Calculated properties

ZnRhRuV (space group P4/nmm)
functional: r2SCAN, quasi-harmonic to first order
mean linear thermal expansion at 300 K by r2SCAN: 7.9 10⁻⁶/K
mean linear thermal expansion from 300 to 1000 K by r2SCAN: 8.4 10⁻⁶/K
mean Grüneisen parameter at 300 K by r2SCAN: 1.95

strontium dihydroxide (Sr(OH)2) (space group Pnma)
functional: r2SCAN+rVV10, quasi-harmonic to first order
mean linear thermal expansion at 300 K by r2SCAN: 19.7 10⁻⁶/K
mean Grüneisen parameter at 300 K by r2SCAN: 1.09
thermal pressure coefficient at 300 K by r2SCAN: 2.61 MPa/K

BaIrSbF (space group P4/mmm)
functional: r2SCAN, quasi-harmonic to first order
mean linear thermal expansion at 300 K by r2SCAN: 12.5 10⁻⁶/K
mean linear thermal expansion from 300 to 1000 K by r2SCAN: 13.0 10⁻⁶/K
mean Grüneisen parameter at 300 K by r2SCAN: 1.46

Bi2LuO4I (space group P4/mmm)
functional: r2SCAN, quasi-harmonic to first order
mean linear thermal expansion at 300 K by r2SCAN: 14.8 10⁻⁶/K
mean linear thermal expansion from 300 to 1000 K by r2SCAN: 15.7 10⁻⁶/K
mean Grüneisen parameter at 300 K by r2SCAN: 1.51
thermal pressure coefficient at 300 K by r2SCAN: 2.95 MPa/K